First-principles data

At the r2SCAN+rVV10 level, ordered Ga0.5Sc0.5YN2 in Cm shows an energy of formation of -1.54 eV/atom.
At the PBEsol level, ordered Hf0.5Zr0.5GeO4 in Cmmm shows an energy of formation of -2.54 eV/atom.
According to PBEsol, MgGePAs in I212121 has an energy of formation of -0.26 eV/atom.
According to r2SCAN, ScPtZn in Cmcm has an energy of formation of -1.03 eV/atom.
According to r2SCAN, GePb5C2 in P3m1 has an energy of formation of 0.75 eV/atom.
At the SevenNet-0 (machine-learned potential) level, MgHfPd2 in Fm-3m shows an energy of formation of -0.72 eV/atom.
According to PBEsol, RhCu2Ga in P4/mmm has an energy of formation of -0.32 eV/atom.
According to SG4, K2NaLuF6 in I4/m has an energy of formation of -3.21 eV/atom.
According to r2SCAN, K2HfCl4Br2 in I4/m has an energy of formation of -2.16 eV/atom.
According to r2SCAN, ordered In0.6Ga0.4N in R3m has an energy of formation of -0.23 eV/atom.
At the r2SCAN+D4 level, Ga2Se2S in Cm shows an energy of formation of -0.74 eV/atom.
According to LAK, K2PbSnP2 in P3m1 has an energy of formation of -0.41 eV/atom.
According to PBEsol, Nb6Mn4AgPd in I4/mmm has an energy of formation of -0.07 eV/atom.
At the r2SCAN level, B5P2AsBiSb in P1 shows an energy of formation of 0.08 eV/atom.
According to BEEF-vdW, LuTaO4 in P2/c has an energy of formation of -3.29 eV/atom.
At the r2SCAN-L level, Ti5Mo3 in P4/mmm shows an energy of formation of -0.04 eV/atom.
At the BEEF-vdW level, ZnPt5 in C2/m shows an energy of formation of -0.19 eV/atom.
At the vdW-DF3-opt1 level, ordered Hg0.5Zn0.5S in P3m1 shows an energy of formation of -0.51 eV/atom.
At the LDA level, MnFePt4Ni4 in P2/m (remark: not the ground state; doubtful: it includes the strain energy of another functional's geometry) shows an energy of formation of 0.11 eV/atom.
At the SCAN level, CaY3 in P-6m2 shows an energy of formation of 0.05 eV/atom.
At the HSE06 level, HfRuPdGa in I-4m2 shows an energy of formation of -0.83 eV/atom.
According to r2SCAN+rVV10, NbNi5 in Cmmm has an energy of formation of -0.15 eV/atom.
According to LDA, MgNi2In in P63/mmc (remark: doubtful: it includes the strain energy of another functional's geometry) has an energy of formation of -0.19 eV/atom.
At the r2SCAN level, C11b Ti2Pd shows an energy of formation of -0.47 eV/atom.
At the PBEsol level, Sc2SSe2 in Immm shows an energy of formation of -1.78 eV/atom.
At the PBEsol level, Zr2SnN in R3m shows an energy of formation of -1.27 eV/atom.
At the PET-OMat-S (machine-learned potential) level, Sr2BiCl in R-3m shows an energy of formation of -1.48 eV/atom.
At the PBEsol level, ordered In0.5Al0.25Ga0.25Se in P1 shows an energy of formation of -0.54 eV/atom.
At the MACE-MPA-0 (machine-learned potential) level, Zr4CoPd in P4/mmm shows an energy of formation of -0.34 eV/atom.
At the PBEsol level, MoNiGe in P-6m2 shows an energy of formation of -0.12 eV/atom.
At the PBEsol level, Ta5Rh2 in I4/mmm shows an energy of formation of -0.23 eV/atom.
At the TPSS level, TiVGe in P-62m (remark: doubtful: it includes the strain energy of another functional's geometry) shows an energy of formation of -0.53 eV/atom.